Computed values

Task: estimate the r²SCAN result for Zr5O2N (space group C2/c).
Answer: 44 component of the elastic stiffness tensor in Voigt notation 118 GPa, 55 component of the elastic stiffness tensor in Voigt notation 113 GPa, 66 component of the elastic stiffness tensor in Voigt notation 103 GPa, 15 component of the elastic stiffness tensor in Voigt notation 5.3 GPa, 25 component of the elastic stiffness tensor in Voigt notation -4.1 GPa and 35 component of the elastic stiffness tensor in Voigt notation 4.6 GPa

Q: What does r²SCAN give for AgHg2AlS4 (space group I-42m)?
A: The atomic volume is 23.5 Å^3/atom.